First-principles data

elementary step CNH2* → CNH* + H* at the Al/Rh-terminated (110) surface of RhAl; optB88-vdW//rev-vdW-DF2 (remark: the same calculation in rev-vdW-DF2 missed its lab check; a much lower path may exist); activation barrier from the adsorbed reactant 1.35 eV
threefold-coordinated Si atom (O_3≡Si•) near the interface of SiO2 on Si(001) (model 2), 2.6 Å into the amorphous SiO2 from interface 1, total charge 0, reaction: Si-H + HF → Si-F + H2; r2SCAN + transition-state theory with a kT/h prefactor (remark: one path at one site in one model; not checked against measurements); log10 of the zero-point-corrected forward rate per second (at 125 °C) -4.7; log10 of the zero-point-corrected forward rate per second (at 400 °C) 2.7; log10 of the zero-point-corrected reverse rate per second (at 125 °C) -23.0; log10 of the zero-point-corrected reverse rate per second (at 400 °C) -8.1
3C-SiC (F-43m), B on C's site, charge -1, no free-carrier scattering, 1e20 defects/cm³, 300 K, relaxation-time approximation; r2SCAN + T-matrix and Boltzmann transport (remark: this method missed its lab check on dopants that give free carriers; the defect's scattering is probably a little low; the change in the bonds probably reaches beyond the atoms calculated); phonon frequency (below which 50% of the heat is carried) 4.9 THz; phonon mean free path (below which 50% of the heat is carried) 660 nm
interstitial O in amorphous Ga2O3, charge -2, as an oxide ion, with O bonded to Ga at 1.90 Å, Ga at 1.91 Å, Ga at 1.94 Å; r2SCAN meta-GGA (remark: a learned potential made the glass); highest harmonic wavenumber of the defect's atoms, with the host held 581 cm-1; Bader charge of that O -1.31 e
the gas-phase dissociative electron attachment e⁻ + SiCp → Si⁻ + Cp; ωB97M-V//ωB97X-D3(BJ) (remark: not checked against measurements); thermochemical threshold energy at 0 K 1.80 eV
gas-phase dissociative ionization e⁻ + InMe(dmae) → InMe⁺ + dmae + 2 e⁻, dmae: 2-dimethylaminoethoxo; ωB97M-V//ωB97X-D3(BJ) (remark: not checked against measurements); thermochemical threshold energy at 0 K 9.79 eV
(114)[1-10] symmetric tilt GB of C11b MoSi2 with an interstitial H solute, solute coverage of one atom per 0.81 nm²; r2SCAN meta-GGA (remark: not checked against measurements); segregation energy from an interstitial site in bulk MoSi2 (negative if bound) (most stable site) -0.89 eV
an isolated pair of neutral Kr and Pt atoms, lowest electronic state found, spin-unrestricted; scalar-relativistic LDA (remark: unlike r2SCAN's); net number of unpaired spins (2.6 Å apart) 0.00